Computed values

O vacancy with added Cl near the amorphous SiO2/amorphous InGaZnO4 interface, a-InGaZnO4 side of interface 2, d = 0.7 Å by HSE06 hybrid DFT (remark: one site in one model) → net spin polarization N↑ − N↓ in charge state +1 0.00 Bohr magnetons, d(Cl–Si), shortest bond of the Cl atom, q = +1 2.111 Å, IAO charge of the Cl atom, charge state +1 -0.20 e